Calculated properties

| Formula | Symmetry | Method | Remark | Result |
|---|---|---|---|---|
| orthorhombic ScInTe3 | Fddd, orthorhombic | r²SCAN+rVV10 | - | net magnetic moment μ 0.00 μB per atom |
| Mn3Fe4Co | P4/nmm | DFT (r2SCAN) | the magnetic order is undecided | largest local moment 3.80 Bohr magnetons; volume magnetization μ0M 0.00 T; absolute spin polarisation at the Fermi level 0.0 %; E(lowest non-FM order) − E(FM) -89 meV per magnetic atom |
| tetragonal double perovskite Sr2CdWO6 | I4/m | PBE0 | - | calculated minimum direct band gap 5.48 eV; volumetric mass density 6.92 g cm⁻³ |
| monoclinic ZrMn5Zn3Sn | Cm, monoclinic | r²SCAN+rVV10 | - | E_form -0.10 eV atom⁻¹ |